Relaxed structures from a DFT study of a regular Si-O bond near the interface of orthorhombic Hf0.5Zr0.5O2(100) on amorphous SiO2

They can include metastable forms and reference structures, such as a clean host or a free molecule. Learned potentials proposed many of the starting structures, and made any amorphous part.

A reaction's end (H2Hf25O174Si37Zr25), relaxed in r2SCAN:
263
Lattice="11.3069 0 0 0.0483 11.343 0 0 0 25.8547" pbc="T T T"
O 9.688 7.993 -0.001
O 11.191 10.272 0.032
O 6.732 1.069 0.154
O 2.876 6.008 0.161
O 4.945 7.652 0.222
O 7.265 8.839 0.246
O 9.308 1.884 0.28
O 0.344 6.78 0.314
O 4.875 4.115 0.399
O 2.448 10.921 0.368
Zr 2.424 1.844 0.949
Zr 9.115 4.123 0.943
Hf 1.095 4.973 0.942
Hf 3.558 9.301 1.055
Zr 11.299 8.608 1.186
Zr 4.648 5.84 1.292
Zr 6.837 10.695 1.267
Hf 10.468 0.613 1.433
Hf 5.914 2.779 1.357
Hf 8.233 7.401 1.395
O 8.802 10.739 1.733
O 4.256 1.593 1.77
O 10.92 3.685 1.82
O 6.601 6.195 1.849
O 1.867 8.444 1.875
O 7.694 3.322 2.426
O 2.032 3.416 2.435
O 5.324 10.087 2.399
O 0.943 1.092 2.457
O 8.902 5.612 2.577
O 9.916 7.928 2.554
O 6.489 1.025 2.74
O 3.215 5.588 2.664
O 4.166 7.919 2.653
O 11.043 10.238 2.683
O 0.707 6.125 2.929
O 5.294 4.029 3.001
O 7.489 8.677 2.959
O 3.016 10.724 3.023
O 9.791 1.62 3.106
Zr 4.602 0.511 3.617
Zr 0.268 2.857 3.616
Zr 7.067 5.119 3.649
Zr 2.43 7.332 3.619
Zr 9.275 9.701 3.72
Hf 7.954 1.818 4.018
Hf 3.435 4.083 4.02
Hf 10.314 6.304 4.011
Hf 5.655 8.595 3.958
Hf 1.263 10.888 3.98
O 3.498 1.99 4.45
O 10.336 4.242 4.509
O 5.826 6.534 4.46
O 1.247 8.798 4.492
O 8.096 11.104 4.519
O 0.513 1.288 5.031
O 5.071 10.343 5.029
O 7.301 3.562 5.06
O 2.759 5.819 5.126
O 9.578 8.096 5.053
O 1.685 3.561 5.232
O 8.477 5.835 5.216
O 6.188 1.301 5.333
O 3.948 8.089 5.258
O 10.72 10.389 5.271
O 4.691 4.256 5.715
O 0.191 6.524 5.715
O 6.969 8.815 5.669
O 2.481 11.086 5.714
O 9.172 2.02 5.757
Zr 2.315 1.808 6.289
Zr 9.115 4.089 6.301
Zr 4.582 6.353 6.284
Zr 0.083 8.637 6.272
Zr 6.861 10.896 6.29
Hf 10.374 0.64 6.612
Hf 8.131 7.433 6.59
Hf 3.66 9.686 6.613
Hf 5.868 2.885 6.665
Hf 1.374 5.141 6.661
O 6.44 6.234 7.103
O 1.937 8.561 7.125
O 4.147 1.741 7.183
O 10.959 3.978 7.162
O 8.689 10.839 7.168
O 0.835 1.136 7.604
O 9.9 7.963 7.643
O 7.634 3.441 7.725
O 3.157 5.663 7.701
O 5.413 10.242 7.663
O 8.791 5.698 7.843
O 11.046 10.226 7.83
O 2.003 3.4 7.942
O 4.29 7.989 7.863
O 6.539 1.167 7.984
O 0.761 6.273 8.345
O 7.521 8.57 8.325
O 9.773 1.759 8.426
O 5.246 3.959 8.425
O 3.072 10.823 8.377
Zr 6.95 5.233 8.918
Zr 2.515 7.445 8.886
Zr 9.225 9.752 8.891
Zr 4.755 0.652 8.971
Zr 0.184 2.897 8.959
Hf 1.225 10.841 9.149
Hf 10.218 6.439 9.184
Hf 5.71 8.719 9.293
Hf 7.94 1.943 9.358
Hf 3.431 4.055 9.355
O 1.214 8.782 9.648
O 5.701 6.622 9.683
O 10.313 4.372 9.821
O 3.533 1.982 9.99
O 8.287 11.29 9.97
O 0.635 1.227 10.12
O 9.615 8.173 10.238
O 2.733 5.841 10.266
O 5.16 10.476 10.266
O 7.307 3.72 10.422
O 8.418 5.998 10.405
O 10.72 10.399 10.369
O 3.9 8.222 10.547
O 6.194 1.473 10.641
O 1.607 3.562 10.636
O 7.032 8.967 10.942
O 11.319 6.565 11.023
O 4.666 4.313 11.059
O 2.266 10.851 11.128
O 9.173 2.224 11.151
Zr 2.188 1.569 11.526
Zr 9.051 4.301 11.504
Zr 4.463 6.422 11.459
Zr 0.151 8.687 11.455
Hf 10.013 0.433 11.677
Zr 6.757 10.979 11.692
Hf 8.252 7.582 11.841
Hf 1.241 5.287 11.863
Hf 5.915 3.065 12.123
O 6.398 6.404 12.16
O 1.849 8.245 12.293
Hf 3.372 9.53 12.314
O 10.875 4.013 12.524
O 0.28 1.501 12.626
O 8.485 11.129 12.601
O 3.017 5.827 12.849
O 9.903 8.212 12.891
O 3.488 1.003 12.972
O 8.793 5.835 13.004
O 10.997 10.355 12.956
O 5.186 10.404 13.105
O 6.102 1.288 13.154
O 7.46 3.835 13.242
O 4.628 7.773 13.19
O 1.904 3.296 13.278
Si 0.289 2.893 13.425
O 7.305 8.322 13.533
O 4.543 3.439 13.591
Si 6.121 7.272 13.576
Si 4.809 0.52 13.797
O 0.804 5.875 13.787
Si 10.351 9.307 14.028
Si 7.824 5.181 14.157
O 2.716 9.885 14.176
Si 2.283 6.141 14.338
Si 3.17 3.525 14.397
O 6.502 6.056 14.625
O 0.319 8.736 14.826
O 11.048 2.706 14.883
O 9.218 9.627 15.138
O 2.893 4.901 15.191
O 2.551 7.462 15.203
Si 1.89 8.948 15.184
O 4.767 0.68 15.423
O 2.861 2.359 15.483
O 8.705 4.995 15.494
O 0.371 0.298 15.976
Si 11.072 1.772 16.202
Si 4.102 1.839 16.378
O 9.531 7.366 16.448
O 5.055 3.162 16.543
O 9.518 1.578 16.601
Si 9.228 8.957 16.631
Si 9.422 5.779 16.73
O 1.806 9.563 16.701
O 10.816 5.017 17.056
Si 0.565 10.502 17.149
O 0.554 2.632 17.322
O 7.5 3.082 17.315
O 7.801 9.156 17.428
O 10.469 9.691 17.398
Si 6.041 3.588 17.753
O 3.675 1.402 17.885
Si 8.7 2.172 17.857
Si 11.091 3.813 18.122
O 8.641 5.581 18.116
O 6.1 5.164 18.151
O 0.878 11.336 18.504
O 8.073 0.943 18.681
O 9.737 3.099 18.704
Si 7.086 8.92 18.895
Si 7.342 5.815 19.009
O 5.569 2.75 19.052
O 5.471 9.066 19.179
Si 4.259 1.851 19.35
O 0.673 4.329 19.34
O 7.318 7.386 19.303
O 1.285 6.905 19.687
O 7.801 9.959 19.909
Si 8.45 0.066 19.98
Si 0.322 10.954 19.974
O 4.721 0.536 20.141
O 0.556 9.375 20.076
O 10.075 11.259 20.086
O 3.299 2.663 20.392
O 7.478 5.062 20.425
Si 1.167 5.439 20.371
O 3.091 8.737 20.408
Si 1.556 8.24 20.572
Si 4.698 8.796 20.605
O 2.634 5.103 20.926
O 0.997 0.444 21.135
O 5.083 4.372 21.198
O 7.982 0.882 21.269
O 5.197 7.44 21.344
Si 3.574 3.911 21.428
Si 4.696 0.16 21.722
Si 6.586 4.618 21.694
O 0.183 5.528 21.66
O 5.079 9.934 21.7
O 1.087 7.942 22.1
O 7.218 3.256 22.263
O 3.267 0.414 22.371
Si 7.239 1.662 22.434
Si 1.697 0.655 22.56
O 5.748 1.055 22.56
O 6.506 5.769 22.835
Si 0.461 6.624 22.829
Si 5.468 7.017 22.889
O 3.386 3.673 23.027
O 1.403 2.137 23.145
H 9.18 10.13 23.154
H 9.263 9.488 23.519
O 4.091 6.672 23.649
O 10.407 6.781 23.68
O 6.174 8.216 23.743
O 1.23 10.925 23.67
O 8.099 1.404 23.785
O 1.618 6.2 23.859
Si 2.515 2.853 24.127
Si 2.829 6.942 24.662
O 3.313 1.732 24.958
O 2.661 8.473 25.154
Si 5.882 8.678 25.246
Si 7.93 1.907 25.284
Si 10.195 6.446 25.269
Si 1.141 11.104 25.258
O 1.876 3.588 25.48
O 10.689 4.797 25.515
O 7.438 3.41 25.64
O 5.211 10.105 25.625
O 0.594 1.23 25.781
O 8.645 5.903 25.811

A reaction's end (H2Hf25O174Si37Zr25), relaxed in r2SCAN:
263
Lattice="11.3069 0 0 0.0483 11.343 0 0 0 25.8547" pbc="T T T"
O 9.809 7.649 0.071
O 11.254 10.077 0.104
O 6.762 0.99 0.184
O 5.08 7.598 0.184
O 7.38 8.809 0.151
O 9.322 1.855 0.328
O 4.89 4.04 0.399
O 2.493 10.892 0.414
O 0.838 6.819 0.45
Zr 2.392 1.747 0.994
Zr 9.079 4.075 1.015
Hf 3.616 9.26 1.042
Hf 1.191 4.928 1.109
Zr 4.599 5.806 1.173
Zr 11.311 8.446 1.315
Zr 6.828 10.611 1.305
Hf 5.902 2.714 1.367
Hf 8.148 7.318 1.386
Hf 10.451 0.519 1.459
O 4.231 1.573 1.817
O 8.796 10.684 1.755
O 10.93 3.676 1.866
O 6.544 6.142 1.896
O 1.903 8.589 1.969
O 2.987 5.524 2.428
O 5.26 10.055 2.416
O 0.884 1.024 2.493
O 1.99 3.31 2.517
O 7.644 3.287 2.472
O 8.863 5.569 2.558
O 4.178 7.8 2.62
O 9.79 7.899 2.586
O 11.005 10.164 2.74
O 6.476 0.97 2.758
O 0.612 6.254 2.93
O 7.405 8.678 2.89
O 5.219 4.028 3.005
O 9.752 1.581 3.112
O 3 10.783 3.118
Zr 2.412 7.335 3.61
Zr 4.587 0.506 3.666
Zr 0.201 2.789 3.66
Zr 6.996 5.083 3.668
Zr 9.233 9.664 3.745
Hf 7.92 1.78 4.046
Hf 3.39 4.051 3.985
Hf 10.237 6.289 4.047
Hf 5.612 8.567 3.965
Hf 1.236 10.842 4.017
O 3.498 2.002 4.503
O 10.299 4.227 4.521
O 5.791 6.514 4.483
O 1.23 8.76 4.528
O 8.06 11.072 4.54
O 2.749 5.78 5.036
O 0.484 1.24 5.07
O 7.261 3.524 5.083
O 9.541 8.06 5.079
O 5.049 10.31 5.058
O 1.64 3.532 5.249
O 8.423 5.803 5.221
O 3.901 8.068 5.244
O 10.68 10.346 5.305
O 6.158 1.268 5.356
O 6.952 8.783 5.648
O 4.654 4.234 5.718
O 0.158 6.491 5.721
O 9.159 1.992 5.766
O 2.449 11.066 5.763
Zr 2.293 1.79 6.317
Zr 9.078 4.058 6.319
Zr 4.557 6.32 6.28
Zr 0.056 8.605 6.304
Zr 6.834 10.863 6.314
Hf 10.352 0.607 6.644
Hf 8.094 7.405 6.612
Hf 3.633 9.661 6.634
Hf 5.826 2.865 6.681
Hf 1.335 5.109 6.655
O 6.408 6.204 7.111
O 1.916 8.532 7.134
O 4.118 1.719 7.215
O 10.928 3.956 7.176
O 8.664 10.813 7.185
O 0.813 1.114 7.642
O 7.603 3.412 7.737
O 3.112 5.647 7.665
O 9.871 7.933 7.657
O 5.391 10.213 7.69
O 8.765 5.669 7.851
O 4.273 7.957 7.86
O 11.023 10.2 7.853
O 6.508 1.144 8.001
O 1.974 3.38 7.956
O 0.735 6.25 8.346
O 7.492 8.545 8.32
O 9.748 1.738 8.438
O 5.217 3.946 8.432
O 3.053 10.79 8.401
Zr 6.932 5.204 8.935
Zr 2.496 7.415 8.885
Zr 9.196 9.728 8.914
Zr 4.734 0.621 9.002
Zr 0.162 2.874 8.982
Hf 10.2 6.411 9.195
Hf 1.204 10.829 9.172
Hf 5.686 8.695 9.31
Hf 7.916 1.915 9.375
Hf 3.409 4.019 9.371
O 1.206 8.766 9.647
O 5.691 6.599 9.687
O 10.297 4.349 9.835
O 3.505 1.958 10
O 8.249 11.265 9.962
O 0.59 1.208 10.165
O 9.608 8.146 10.244
O 2.726 5.809 10.261
O 5.127 10.444 10.306
O 7.293 3.696 10.436
O 8.406 5.974 10.416
O 10.697 10.377 10.38
O 3.887 8.187 10.535
O 6.173 1.447 10.662
O 1.589 3.539 10.651
O 7.034 8.948 10.934
O 11.316 6.543 11.025
O 4.656 4.284 11.066
O 2.252 10.845 11.137
O 9.162 2.202 11.164
Zr 9.04 4.279 11.523
Zr 4.46 6.393 11.461
Zr 0.158 8.666 11.456
Zr 2.173 1.558 11.556
Hf 10.041 0.428 11.697
Zr 6.761 10.957 11.712
Hf 1.236 5.27 11.88
Hf 8.258 7.568 11.852
Hf 5.909 3.044 12.15
O 6.396 6.393 12.16
O 1.86 8.231 12.281
Hf 3.39 9.516 12.291
O 10.868 4 12.551
O 8.5 11.106 12.594
O 0.276 1.499 12.682
O 3.017 5.815 12.852
O 9.917 8.203 12.897
O 11.034 10.341 12.946
O 3.505 1.012 12.971
O 8.79 5.828 13.008
O 5.189 10.395 13.116
O 6.112 1.273 13.183
O 4.63 7.767 13.173
O 1.912 3.298 13.287
O 7.461 3.829 13.253
Si 0.297 2.9 13.47
O 7.303 8.32 13.528
O 4.551 3.444 13.607
Si 6.12 7.266 13.572
Si 4.809 0.506 13.816
O 0.81 5.877 13.797
Si 10.393 9.298 14.025
O 2.737 9.887 14.144
Si 7.824 5.179 14.169
Si 2.292 6.143 14.345
Si 3.177 3.528 14.413
O 6.499 6.055 14.624
O 0.362 8.731 14.821
O 11.111 2.749 14.949
O 9.277 9.645 15.133
O 2.9 4.905 15.2
O 2.588 7.468 15.189
Si 1.932 8.956 15.175
O 4.748 0.662 15.44
O 2.868 2.361 15.495
O 8.711 5.003 15.498
O 0.447 0.358 16.035
Si 11.134 1.823 16.28
Si 4.106 1.836 16.396
O 9.591 7.373 16.429
O 5.089 3.138 16.525
Si 9.332 8.971 16.623
O 9.573 1.623 16.654
Si 9.45 5.79 16.726
O 1.882 9.593 16.677
O 10.834 5.021 17.048
Si 0.659 10.53 17.173
O 0.596 2.68 17.414
O 7.507 3.06 17.383
O 7.928 9.205 17.42
O 10.572 9.698 17.386
Si 6.042 3.606 17.751
O 3.661 1.441 17.907
Si 8.743 2.195 17.916
O 6.112 5.202 18.061
O 8.657 5.598 18.103
Si 11.112 3.877 18.185
O 0.978 11.317 18.549
O 8.164 0.94 18.739
O 9.758 3.149 18.755
Si 7.241 8.968 18.883
Si 7.333 5.841 18.959
O 5.502 2.847 19.071
O 5.652 9.25 19.09
O 7.346 7.411 19.258
Si 4.207 1.927 19.38
O 0.643 4.475 19.392
O 1.604 6.961 19.493
O 8.001 9.928 19.941
Si 8.572 0.07 20.035
Si 0.424 10.898 20.015
O 3.26 8.992 20.072
O 0.625 9.313 20.075
O 4.694 0.633 20.186
O 10.199 11.307 20.155
O 3.221 2.713 20.417
O 7.384 5.051 20.358
Si 1.17 5.651 20.357
Si 1.834 8.292 20.413
Si 4.819 8.949 20.463
O 2.492 5.11 21.098
O 1.134 0.343 21.187
O 5.243 7.55 21.185
O 8.043 0.884 21.307
O 5.002 4.366 21.275
Si 3.477 3.934 21.497
O 0.064 6.047 21.458
O 5.182 10.006 21.648
Si 6.535 4.633 21.663
Si 4.738 0.213 21.751
O 1.721 7.892 21.947
O 7.231 3.298 22.246
Si 7.286 1.703 22.439
O 3.346 0.402 22.5
Si 1.759 0.567 22.637
O 5.797 1.103 22.584
O 6.479 5.845 22.743
Si 5.456 7.107 22.731
Si 0.28 7.154 22.687
H 10.899 8.461 22.721
O 3.306 3.667 23.102
O 1.39 2.034 23.233
O 4.025 6.78 23.393
O 10.177 6.443 23.553
O 6.157 8.263 23.656
O 1.288 10.812 23.728
O 8.136 1.442 23.801
O 1.34 6.672 23.947
Si 2.465 2.822 24.196
Si 2.861 7.028 24.49
O 3.308 1.743 25.042
Si 9.773 6.245 25.045
O 2.837 8.504 25.172
Si 5.96 8.653 25.19
Si 7.945 1.852 25.321
H 0.877 6.772 25.271
Si 1.161 10.964 25.312
O 1.776 3.534 25.558
O 7.426 3.336 25.702
O 10.61 4.992 25.744
O 8.316 5.783 25.709
O 3.048 5.907 25.677
O 5.294 10.066 25.652
O 0.563 1.083 25.812

A reaction's end (H2Hf25O174Si37Zr25), relaxed in HSE06:
263
Lattice="11.3069 0 0 0.0483 11.343 0 0 0 25.8547" pbc="T T T"
O 9.7 7.978 0.022
O 11.216 10.247 0.059
O 6.753 1.062 0.18
O 2.891 5.996 0.162
O 4.963 7.645 0.24
O 9.321 1.885 0.284
O 0.357 6.778 0.324
O 7.277 8.842 0.259
O 4.91 4.134 0.411
O 2.463 10.921 0.38
Zr 2.42 1.829 0.96
Zr 9.124 4.121 0.96
Hf 1.105 4.97 0.96
Hf 3.568 9.293 1.064
Zr 11.303 8.587 1.211
Zr 4.656 5.838 1.305
Zr 6.842 10.687 1.286
Hf 10.468 0.599 1.441
Hf 5.921 2.782 1.369
Hf 8.235 7.394 1.407
O 4.249 1.616 1.788
O 10.918 3.711 1.849
O 8.798 10.746 1.754
O 6.598 6.204 1.877
O 1.868 8.459 1.892
O 7.695 3.327 2.437
O 2.023 3.405 2.446
O 5.326 10.09 2.409
O 0.937 1.09 2.461
O 8.894 5.611 2.592
O 9.911 7.929 2.567
O 3.208 5.586 2.659
O 4.162 7.918 2.666
O 11.034 10.23 2.696
O 6.481 1.024 2.751
O 0.713 6.154 2.937
O 5.3 4.05 3.004
O 7.494 8.696 2.96
O 3.022 10.748 3.032
O 9.799 1.63 3.105
Zr 4.598 0.511 3.618
Zr 0.263 2.849 3.62
Zr 2.429 7.328 3.621
Zr 7.066 5.119 3.657
Zr 9.273 9.696 3.728
Hf 7.957 1.815 4.025
Hf 3.436 4.081 4.021
Hf 10.313 6.301 4.021
Hf 5.658 8.595 3.966
Hf 1.264 10.883 3.986
O 3.523 1.996 4.468
O 10.358 4.249 4.526
O 5.846 6.541 4.477
O 1.268 8.8 4.507
O 8.118 11.109 4.533
O 0.523 1.285 5.028
O 5.079 10.349 5.029
O 7.311 3.564 5.061
O 2.767 5.82 5.12
O 9.584 8.097 5.057
O 1.694 3.553 5.233
O 8.486 5.829 5.224
O 6.211 1.298 5.346
O 3.963 8.083 5.268
O 10.73 10.38 5.275
O 4.702 4.272 5.71
O 0.202 6.54 5.714
O 6.984 8.831 5.664
O 2.492 11.099 5.712
O 9.189 2.035 5.752
Zr 2.319 1.804 6.285
Zr 9.118 4.087 6.301
Zr 4.585 6.349 6.284
Zr 0.087 8.635 6.272
Zr 6.866 10.893 6.289
Hf 10.375 0.639 6.611
Hf 8.131 7.434 6.592
Hf 3.661 9.687 6.613
Hf 5.867 2.886 6.665
Hf 1.374 5.141 6.658
O 6.435 6.254 7.112
O 1.932 8.581 7.135
O 4.142 1.763 7.191
O 10.954 3.999 7.172
O 8.686 10.855 7.181
O 0.834 1.145 7.591
O 9.902 7.969 7.639
O 7.635 3.448 7.718
O 3.154 5.674 7.689
O 5.414 10.249 7.651
O 8.781 5.703 7.842
O 11.042 10.229 7.827
O 1.995 3.408 7.938
O 4.279 7.996 7.868
O 6.528 1.175 7.986
O 0.768 6.288 8.335
O 7.53 8.59 8.317
O 9.783 1.776 8.418
O 5.254 3.98 8.416
O 3.079 10.841 8.367
Zr 0.187 2.897 8.948
Zr 6.949 5.234 8.911
Zr 2.51 7.446 8.879
Zr 9.233 9.752 8.883
Zr 4.751 0.653 8.961
Hf 1.231 10.836 9.144
Hf 10.221 6.434 9.178
Hf 3.434 4.052 9.348
Hf 5.715 8.722 9.285
Hf 7.942 1.942 9.351
O 5.717 6.63 9.682
O 1.226 8.785 9.653
O 10.329 4.373 9.826
O 3.551 1.985 9.995
O 8.319 11.297 9.975
O 0.654 1.231 10.097
O 9.615 8.173 10.227
O 5.181 10.486 10.241
O 2.744 5.843 10.251
O 7.316 3.725 10.407
O 8.427 5.99 10.397
O 10.729 10.395 10.361
O 3.905 8.219 10.544
O 6.21 1.472 10.632
O 1.619 3.559 10.625
O 7.037 8.981 10.935
O 4.676 4.328 11.043
O 11.328 6.574 11.006
O 9.173 2.233 11.138
O 2.282 10.864 11.115
Zr 4.467 6.425 11.441
Zr 0.137 8.684 11.442
Zr 2.185 1.567 11.51
Zr 9.053 4.298 11.491
Hf 9.988 0.429 11.661
Zr 6.747 10.985 11.682
Hf 1.239 5.282 11.848
Hf 8.243 7.58 11.828
Hf 5.914 3.068 12.107
O 6.394 6.407 12.148
O 1.825 8.264 12.285
Hf 3.358 9.522 12.311
O 10.872 4.01 12.514
O 0.278 1.502 12.594
O 8.46 11.15 12.593
O 3.012 5.839 12.824
O 9.898 8.208 12.876
O 10.966 10.352 12.939
O 3.468 1.012 12.967
O 8.787 5.829 12.984
O 6.083 1.292 13.134
O 5.171 10.419 13.079
O 7.459 3.839 13.223
O 4.627 7.767 13.172
O 1.896 3.294 13.269
Si 0.285 2.885 13.408
O 7.299 8.316 13.519
O 4.534 3.438 13.565
Si 6.117 7.269 13.561
Si 4.791 0.53 13.779
O 0.809 5.869 13.766
Si 10.338 9.301 14.016
Si 7.82 5.184 14.138
O 2.715 9.878 14.175
Si 2.283 6.144 14.315
Si 3.169 3.528 14.378
O 6.497 6.054 14.605
O 0.31 8.746 14.813
O 11.039 2.681 14.861
O 9.209 9.612 15.13
O 2.9 4.908 15.164
O 2.534 7.46 15.189
Si 1.879 8.948 15.176
O 4.759 0.686 15.405
O 2.867 2.373 15.475
O 8.694 5.008 15.481
O 0.357 0.302 15.99
Si 11.058 1.776 16.197
Si 4.102 1.842 16.365
O 5.06 3.156 16.535
O 9.519 7.366 16.454
O 9.506 1.59 16.598
Si 9.219 8.955 16.627
Si 9.404 5.781 16.726
O 1.789 9.562 16.693
O 10.796 5.022 17.057
Si 0.553 10.5 17.151
O 0.537 2.646 17.308
O 7.491 3.072 17.332
O 7.796 9.157 17.428
O 10.458 9.689 17.39
Si 6.032 3.584 17.753
O 3.673 1.405 17.871
Si 8.698 2.172 17.864
Si 11.078 3.82 18.118
O 6.086 5.16 18.147
O 8.619 5.577 18.106
O 0.863 11.326 18.511
O 8.095 0.941 18.698
O 9.732 3.102 18.702
Si 7.08 8.92 18.893
O 5.549 2.754 19.048
Si 7.325 5.814 19.003
O 5.468 9.062 19.186
Si 4.245 1.851 19.34
O 0.655 4.33 19.34
O 7.308 7.384 19.291
O 1.281 6.89 19.693
O 7.793 9.958 19.905
Si 8.456 0.056 19.993
Si 0.322 10.934 19.983
O 4.699 0.537 20.134
O 0.569 9.36 20.065
O 10.075 11.226 20.109
O 3.289 2.659 20.386
O 7.452 5.065 20.42
Si 1.16 5.428 20.377
O 3.092 8.707 20.413
Si 1.556 8.223 20.573
Si 4.696 8.792 20.61
O 2.628 5.085 20.92
O 0.993 0.413 21.154
O 5.072 4.351 21.232
O 7.996 0.872 21.284
Si 3.559 3.895 21.434
O 5.207 7.451 21.362
Si 4.686 0.166 21.714
Si 6.58 4.613 21.698
O 0.191 5.52 21.674
O 5.059 9.941 21.695
O 1.072 7.937 22.095
O 7.227 3.253 22.253
O 3.265 0.426 22.376
Si 7.241 1.66 22.435
O 5.75 1.056 22.539
Si 1.692 0.635 22.576
O 6.51 5.767 22.834
Si 0.464 6.621 22.838
Si 5.48 7.019 22.9
O 3.345 3.653 23.026
O 1.379 2.108 23.169
H 9.177 10.113 23.158
H 9.253 9.457 23.503
O 4.107 6.674 23.663
O 10.416 6.766 23.699
O 1.245 10.901 23.69
O 8.083 1.408 23.796
O 6.185 8.212 23.76
O 1.631 6.22 23.862
Si 2.492 2.835 24.14
Si 2.846 6.939 24.674
O 3.301 1.73 24.976
O 2.688 8.465 25.174
Si 7.939 1.904 25.299
Si 10.207 6.438 25.288
Si 5.896 8.672 25.263
Si 1.153 11.085 25.276
O 1.867 3.57 25.5
O 10.694 4.796 25.543
O 5.227 10.096 25.648
O 7.452 3.403 25.662
O 0.598 1.206 25.794
O 8.658 5.893 25.836
